Simulation summary

Interstitial As in zinc-blende CdS (F-43m) (in the growth that favours it most, with chemical potentials relative to the elements of 0 eV for As) was studied in r²SCAN with HSE06 band edges (remark: a lower state may be missing; the guest may have taken a host atom's site; not checked against measurements), where its defect formation energy at the valence band maximum (q = -1) equals 4.89 eV. Zn on W's site in 2H-WSe2 (P63/mmc) (in the growth that favours it most, with chemical potentials relative to the elements of -1.66 eV for Zn and -1.83 eV for W) was studied in r²SCAN+rVV10 with HSE06 band edges (remark: a lower state may be missing; not checked against measurements), where its defect formation energy at the valence band maximum (q = -3) equals 6.99 eV. Y_{Zn} in zincblende ZnSe (best-case growth conditions for incorporation, μ_Y = -2.95 eV and μ_Zn = 0 eV with the elemental standard states as zero) was studied in r²SCAN with HSE06 band edges (remark: not checked against measurements), where its defect formation energy at the valence band maximum (q = +1) equals -0.12 eV and its defect formation energy at mid-gap equals 1.09 eV. Within r²SCAN with HSE06 band edges, S_{O} in cubic Dy2O3 (best-case growth conditions for incorporation, μ_S = -0.59 eV and μ_O = -2.25 eV with the elemental standard states as zero) (remark: an unsure finite-size correction; the guest's 4f shell is frozen; not checked against measurements) is found to have a defect formation energy at the valence band maximum (q = +6) of -4.62 eV, a defect formation energy at the valence band maximum (q = +5) of -2.98 eV, a defect formation energy at the valence band maximum (q = +4) of -2.92 eV and a defect formation energy at the valence band maximum (q = +3) of -1.31 eV. Within r²SCAN+rVV10 with HSE06 band edges, C_{Sn} in α-SnO (best-case growth conditions for incorporation, μ_C = 0 eV and μ_Sn = 0 eV with the elemental standard states as zero) (remark: an unsure finite-size correction; not checked against measurements) is found to have a defect formation energy at the valence band maximum (q = +2) of 5.01 eV, a defect formation energy at the valence band maximum (q = 0) of 4.26 eV and a defect formation energy at mid-gap of 4.26 eV. Se_{S} in rhombohedral MoS2 (Wyckoff site 3a, coordination number 3 with Mo ligands, mean distance 2.40 Å, optimal growth conditions for this dopant, elemental-referenced chemical potentials 0 eV (Se) and -0.35 eV (S)) was studied in r²SCAN+rVV10 with HSE06 band edges (remark: not checked against measurements), where its defect formation energy at the valence band maximum (q = 0) equals 0.02 eV and its defect formation energy at mid-gap equals 0.02 eV. B_{In} in monoclinic ordered In0.125Al0.875N (Cm) (ordered alloy, chemical potentials vs. elemental references: -2.55 eV (B), 0 eV (In)) was studied in r²SCAN with HSE06 band edges (remark: not checked against measurements), where its defect formation energy at the valence band maximum (q = +2) equals 1.24 eV, its defect formation energy at the valence band maximum (q = +1) equals 1.18 eV, its defect formation energy at the valence band maximum (q = 0) equals 1.25 eV and its defect formation energy at mid-gap equals 1.25 eV. Within HSE06, interstitial Cr in B4C (Cm) (with the pure elements as reservoirs) (remark: a lower state may be missing; a hybrid suits this metal reservoir poorly; not checked against measurements) is found to have a defect formation energy at the valence band maximum (q = -1) of 7.94 eV and a defect formation energy at the valence band maximum (q = -2) of 11.22 eV. Within r²SCAN with HSE06 band edges, interstitial Cu in ferroelectric LiNbO3 (R3c) (in the growth that favours it most, with chemical potentials relative to the elements of 0 eV for Cu) (remark: a lower state may be missing; an unsure finite-size correction; not checked against measurements) is found to have a defect formation energy at the valence band maximum (q = +5) of -7.76 eV. Within HSE06, Ni_{i} in hexagonal La2O3 (P-3m1) (Δμ_i = 0 for all elements, relative to the elemental phases) (remark: a lower state may be missing; a hybrid suits this metal reservoir poorly; not checked against measurements) is found to have a defect formation energy at the valence band maximum (q = 0) of 2.80 eV and a defect formation energy at the valence band maximum (q = -2) of 12.60 eV. Within r²SCAN with HSE06 band edges, interstitial Al in zinc-blende GaAs (F-43m) (in the growth that favours it most, with chemical potentials relative to the elements of -0.34 eV for Al) (remark: a lower state may be missing; an unsure finite-size correction; not checked against measurements) is found to have a defect formation energy at the valence band maximum (q = +3) of 1.72 eV. Within r²SCAN with HSE06 band edges, Fe_{Si} in orthorhombic Si2ON2 (Cmc21) (best-case growth conditions for incorporation, μ_Fe = 0 eV and μ_Si = -1.69 eV with the elemental standard states as zero) (remark: not checked against measurements) is found to have a defect formation energy at the valence band maximum (q = +2) of 2.98 eV, a defect formation energy at the valence band maximum (q = +1) of 2.97 eV, a defect formation energy at the valence band maximum (q = 0) of 3.81 eV, a defect formation energy at the valence band maximum (q = -1) of 5.55 eV and a defect formation energy at mid-gap of 2.24 eV. P_{i} in alpha-Al2O3 (Δμ_i = 0 for all elements, relative to the elemental phases) was studied in HSE06 (remark: a lower state may be missing; not converged with the cell's size; not checked against measurements), where its defect formation energy at the valence band maximum (q = -3) equals 29.53 eV. Li_{i} in anatase TiO2 (at the chemical-potential limit giving the lowest formation energy, Δμ(Li) = -1.76 eV (elemental reference)) was studied in r²SCAN with HSE06 band edges + a hydrogenic model with r²SCAN's band mass (remark: a lower state may be missing; not checked against measurements), where its defect formation energy at the valence band maximum (q = 0) equals 0.14 eV. Within r²SCAN with HSE06 band edges, Mo_{Al} in MgAl2O4 spinel (best-case growth conditions for incorporation, μ_Mo = 0 eV and μ_Al = -3.48 eV with the elemental standard states as zero) (remark: not checked against measurements) is found to have a defect formation energy at the valence band maximum (q = +2) of -4.29 eV, a defect formation energy at the valence band maximum (q = +1) of -2.06 eV, a defect formation energy at the valence band maximum (q = 0) of 1.32 eV, a defect formation energy at the valence band maximum (q = -1) of 7.88 eV, a defect formation energy at the valence band maximum (q = -2) of 15.20 eV and a defect formation energy at mid-gap of 1.32 eV. P_{B} in h-BN (P63/mmc) (best-case growth conditions for incorporation, μ_P = 0 eV and μ_B = -1.77 eV with the elemental standard states as zero) was studied in r²SCAN+rVV10 with HSE06 band edges (remark: the defect may not keep this charge in a larger cell; not checked against measurements), where its defect formation energy at the valence band maximum (q = -1) equals 7.79 eV.